Simulation summary

Formula & Case & Functional & Voronoi spin population of the atom [electrons] \\
\hline
Si & substitutional selenium atom, charge +1, spin 1/2, about Td symmetry, nucleus: Si with 4 Si at 2.34 to 2.36 Å, 2.34 Å from the atom with the most spin, mean of 12 alike & r2SCAN on HSE06 geometries & 0.006 \\